According to rev-vdW-DF2, tetragonal V3P [P42/n] has a minimum P-V distance of 2.356 Å and a closest V–V separation of 2.280 Å.